Computed values

RPBE//rev-vdW-DF2 run on reaction Ni(tmeda)Cl2* → Ni(CH3N(CH2)CH2CH2N(CH3)CH3)Cl2* + H* on Ni/Si-terminated NiSi(111) precovered with 2.6 H per nm², 1.54 nm² cell, tmeda: tetramethylethylenediamine (remark: only an estimate, as no saddle converged; may be bound too weakly, as this method favours another spin; it binds differently on the clean surface) finished: energy of the transition state less that on the clean surface, both relative to the gas = 0.94 eV
r2SCAN on HSE06 geometries run on c-BN, H_i–S_N complex, charge +1, spin 1/2, about Cs symmetry, nucleus: S with 4 B at 1.72 to 1.80 Å, part of the defect, 1.72 Å from the atom with the most spin (remark: this charge is never the stable one; the isotropic part lacks core polarization) finished: isotropic ³³S hyperfine coupling a = -14.3 MHz, axial ³³S hyperfine coupling b (A∥ = a + 2b) = -1.42 MHz
HISS run on HfZrO4 [Pc], Ta on Hf's site next to interstitial H, net spin 0 μB at charge +2 and 1 μB at charge +1 (remark: one charge is never the lowest (negative U); the pair isn't bound at some charges; this method missed its lab check) finished: transition level above valence band (+2/+1) = 4.97 eV, transition level below conduction band (+2/+1) = 1.52 eV
rev-vdW-DF2 run on Si-terminated C49-TiSi2(021) with subsurface interstitial N, axes a < c < b, 1.2 N atoms/nm², most stable site 2.37 to 4.73 Å deep (remark: this method missed its lab check on pure metals; the real surface would probably be partly covered by its own adatoms) finished: absorption energy (N taken from gaseous NH3 minus 3/2 H2, negative if exothermic) = 1.58 eV, energy relative to N on the surface = 2.05 eV
r2SCAN meta-GGA run on Mo-doped MgZnO2 (Pmc2₁), 6.25% Mo_Zn, 1.3×10²¹ cm⁻³, ordered alloy, periodic array of neutral dopants, at the undoped r2SCAN lattice, site symmetry 1, no spin-orbit coupling (remark: not checked against measurements; another form is close in energy, and other methods may prefer it; dopant states pin the Fermi level, so the carrier count is an estimate) finished: magnetic moment per dopant = 3.93 μB, magnetic moment on Mo = 2.74 μB, magnetic moment on Mo's neighbors = 0.29 μB
binary-encounter-Bethe (BEB) theory on G0W0 levels//ωB97X-D3(BJ) run on gaseous Si(OtBu)3, name: tris(tert-butoxo)silicon (remark: not checked against measurements) finished: total electron-impact ionization cross section at 50 eV = 40.7 Å², total electron-impact ionization cross section at 70 eV = 43.4 Å², total electron-impact ionization cross section at 100 eV = 42.4 Å², total electron-impact ionization cross section at 200 eV = 33.8 Å², total electron-impact ionization cross section at 500 eV = 19.9 Å², total electron-impact ionization cross section at 1000 eV = 12.1 Å²
r2SCAN on r2SCAN+rVV10 geometries run on a-Ta2O5 (4.7 OH/nm²), C atom (in C8H19N2Ta; bonded to 2 H, N and C; C-N 1.47 Å, C-C 1.52 Å) of the adsorbed product of the step O-H* + O-Ta(NtBu)(NEt2)2* → (O)2Ta(NtBu)(NEt2)* + HNEt2 (earlier: Ta(NtBu)(NEt2)3 binds at O-H and loses NEt2 as HNEt2), coverage 0.79 per nm² (remark: one small patch, and a learned potential made the glass; the surface is metastable, as it has a lower form; the product may have lower forms) finished: Bader charge of C (ground state) = 0.42 e, Bader charge of C (with the core hole, counting its charge) = -0.75 e, adsorbate's gain of Bader electrons with the core hole (which overstates the charge transfer) = 0.13
G0W0@ωB97X-D3(BJ)//ωB97X-D3(BJ) run on gaseous SiClBrI2, name: bromochlorodiiodosilane finished: binding energy of occupied level 7 (counted from the highest, with levels of like energy grouped) = 12.2 eV, binding energy of occupied level 8 (counted from the highest, with levels of like energy grouped) = 13.7 eV, binding energy of occupied level 9 (counted from the highest, with levels of like energy grouped) = 14.3 eV, binding energy of occupied level 10 (counted from the highest, with levels of like energy grouped) = 17.2 eV
r2SCAN ΔSCF on HSE06 geometries run on bilayer of a-Al2O3 on top of a-InGaZn4O7, O atom (bonded to 3 Zn at 1.96 to 2.04 Å and 1 In at 2.14 Å; 2.9 Å from the defect's centre; 2.8 Å into the amorphous InGaZn4O7 from the interface) at an O vacancy with added N (charge 0; spin moment 1 μB; 2.2 Å into the amorphous InGaZn4O7 from the interface) in a stack (remark: atoms' shifts narrowly missed their lab check; one small model of the interface; the mean of any spin-split line) finished: core-level O 1s binding-energy shift (relative to the same atom without the defect) = -0.04 eV
ωB97M-V without VV10//ωB97X-D3(BJ) run on gaseous Pd(MeCp)(allyl), name: (allyl)(methylcyclopentadienyl)palladium (remark: not checked against measurements) finished: mean static electronic polarizability = 20.8 Å³
DFT (PBEsol) run on bare (111)-oriented Ir, band of the bend of IrH bonded to 9 Ir and Si (the higher in wavenumber of 2 such; one mode per cell) at the reacting site before the step SiH2Cl* → SiH2* + Cl* (earlier: SiH2Cl2 dissociates at its bond to Cl), 1.0 nm² cell (remark: not checked against measurements; one H had left the Si atom beforehand, which the equation doesn't show) finished: infrared intensity (per cell, field normal to the surface) = 1.0 km/mol
r2SCAN+rVV10 run on amorphous SiO2 with a surface OH density of 4.1 nm⁻², band of the O-H stretch of hydrogen-bonded OH bonded to Si (the highest in wavenumber of 3 such; one mode per cell) at the reacting site before the step O-H* + (O)2Hf(NEtMe)2* → (O)3Hf(NEtMe)* + HNEtMe (earlier: Hf(NEtMe)4 binds at O-H and loses NEtMe as HNEtMe, then the grafted group loses NEtMe as HNEtMe to another O-H), 1.5 nm² cell (remark: one small patch, and a learned potential made the glass) finished: mean length of the stretching bonds = 0.970 Å, Cartesian force constant between the bond's two atoms (along the bond) = 46.0 eV/Å², hydrogen-bond length from H to O = 1.98 Å
RPBE on rescaled r2SCAN geometries run on single O atom inserted into amorphous Ni50Zr50, mean over cells, without zero-point energy (remark: not checked against measurements; a site's energy may be too low, if the glass itself settled; a most stable site has a host atom moved to another place, and a lower one may have been missed; for H in metallic glasses such barriers are mostly above the measured ones; a learned potential made the glass) finished: activation energy of diffusion = 1.58 eV
rev-vdW-DF2//r2SCAN+rVV10 run on otherwise H-saturated Ge(001)(2×1), reaction Ga(C2H5)2* → GaH(C2H5)* + C2H4(g) (β-hydride elimination; the group's β H atom goes to the Ga atom that bore the alkyl) at the two atoms of one dimer (Ge-Ga(C2H5)2 and Ge-H), 2.56 nm² cell (remark: not checked against measurements) finished: reaction energy (to the separated products) = 1.36 eV, reaction energy (to the adsorbed products, before desorption) = 0.85 eV, desorption energy of the gaseous product = 0.51 eV
rev-vdW-DF2//r2SCAN+rVV10 run on CdF2(111) surface, reaction Cd* + 2 F* + CO(g) → Cd vacancy + CdF2(CO)(g) at a top Cd atom (originally bonded to 7 F), 1.50 nm² cell (remark: not checked against measurements) finished: overall reaction energy per atom removed = 3.61 eV
LAK with a full core hole on r2SCAN geometries run on amorphous In-Ga-Zn oxide (In:Ga:Zn = 2:1:3), O atom (of a hydroxyl; neighbours In at 2.16 Å (which has 6 O), In at 2.22 Å (5 O), Zn at 2.28 Å (5 O); H at 0.964 Å; 0.96 Å from the defect) at interstitial H (charge +1; as a hydroxyl; nearest metals In at 2.7 Å, In at 2.8 Å, Zn at 2.8 Å, Zn at 2.8 Å and Ga at 3.1 Å), 1 eV broadening, energy scale calibrated to ZnO's measured peak (remark: not checked against measurements; a learned potential made the glass; includes a lasting rearrangement of the glass) finished: peak cross-section of the O K-edge absorption (1st of 2 peaks) = 1.39 Mb, peak cross-section of the O K-edge absorption (2nd of 2 peaks) = 1.01 Mb
TASK on r2SCAN+rVV10 geometries run on 2H-MoTe2 (space group P63/mmc) with P replacing 1% of the Te atoms (2.6×10²⁰ cm⁻³), bulk layered crystal, periodic array of neutral dopants, at the undoped r2SCAN+rVV10 lattice, no spin-orbit coupling (remark: not checked against measurements) finished: magnetic moment per dopant = 0.99 μB, magnetic moment on P = 0.18 μB, magnetic moment on P's neighbors = 0.22 μB
LC-ωPBE-D3(BJ)/SMD//B3LYP-D4 run on oxidation of the Ga–P bond in the GaP cluster model Ga(OH)2(H2O)-PH2 by H2O2 in aqueous solution, 4 further explicit waters, etchant at 1 mol/L, multistep oxidation (remark: this method missed its lab check; includes the metal's uptake of water; the metal may hold too few waters) finished: Gibbs energy of the reactant complex relative to the separated reactants (25 °C) = -8.1 kJ/mol, Gibbs energy of the first transition state relative to the separated reactants (Ga-O forms and 2 H transfers, 25 °C) = 32.1 kJ/mol, Gibbs energy of the first intermediate relative to the separated reactants (with the bond whole and a new group other than water on the metal, 25 °C) = -2.8 kJ/mol, Gibbs energy of the second transition state relative to the separated reactants (2 H transfers, 25 °C) = 54.2 kJ/mol, Gibbs energy of the second intermediate relative to the separated reactants (with the bond whole and a new group other than water on the metal, 25 °C) = 9.6 kJ/mol, Gibbs energy of the third transition state relative to the separated reactants (P-O forms, Ga-P breaks, O-O breaks and H transfer, 25 °C) = 111.4 kJ/mol
PBEsol on HSE06 geometries run on monoclinic ZrO2, N_O–Cl_O complex, charge +1, spin 1/2, on the O site with 3 Zr at a mean 2.09 Å and the O site with 3 Zr at a mean 2.09 Å, about C1 symmetry, nucleus: N with 3 Zr at 2.16 to 2.23 Å, part of the defect and with the most spin (remark: this charge is never the stable one) finished: isotropic ¹⁴N hyperfine coupling a = 14.1 MHz, axial ¹⁴N hyperfine coupling b (A∥ = a + 2b) = 32.8 MHz, quadrupole coupling eQVzz/h of ¹⁴N = 5.82 MHz, net spin on the atom (in its Voronoi cell) = 0.775 electrons
r2SCAN ΔSCF on HSE06 geometries run on GeO2 on Ge(001), Ge atom (bonded to 4 O at 1.71 to 1.85 Å; 2.3 Å from the defect's centre; 3.3 Å into the amorphous GeO2 from the interface) at interstitial H (charge +1; 1.7 Å into the amorphous GeO2 from the interface) in a stack (remark: atoms' shifts narrowly missed their lab check; one small model of the interface) finished: core-level Ge 2p binding-energy shift (relative to the same atom without the defect) = 0.91 eV
optB88-vdW//rev-vdW-DF2 run on reaction AlCpI2* → AlCpI* + I* on Al/Co-terminated CoAl(110) (remark: the same calculation in rev-vdW-DF2 missed its lab check; a bond is so stretched that an adsorbate may be little more than its pieces; an adsorbate's ring lies on the surface, and has nearly left its metal; close to its periodic image, so may depend on the cell's size) finished: activation barrier from the adsorbed reactant = 0.37 eV
r2SCAN+rVV10 + harmonic transition-state theory on rescaled r2SCAN geometries and vibrations run on Al3Ni2 [P-3m1], He_i diffusion, in the fastest direction, within the (001) plane, under 1 bar of He, as if the solution stayed dilute and no compound formed (remark: not checked against measurements) finished: log10 of the permeability in atoms/(m s) (100 °C) = -39.3, log10 of the permeability in atoms/(m s) (400 °C) = -14.2, log10 of the permeability in atoms/(m s) (800 °C) = -2.6
r2SCAN meta-GGA run on A-La2O3, Co_i defect finished: distance from the Co atom to its nearest neighbour, O (charge +3) = 2.04 Å, distance from the Co atom to its nearest neighbour, O (charge +2) = 2.22 Å, distance from the Co atom to its nearest neighbour, O (charge +1) = 2.29 Å, distance from the Co atom to its nearest neighbour, O (charge -1) = 1.82 Å, distance from the Co atom to its nearest neighbour, O (charge -2) = 1.83 Å
optB88-vdW on rev-vdW-DF2 geometries run on clean RuAl(110) surface, ordered monolayer of the phosphonic acid C2H7O3P (R-PO(OH)2 → RPO3H* + ½ H2, R = ethyl) (remark: this kind of calculation missed its lab check; r2SCAN+rVV10's magnetism here may be an artefact) finished: packing density with the lowest energy per molecule (out of 3.19 and 3.99) = 3.99 molecules/nm²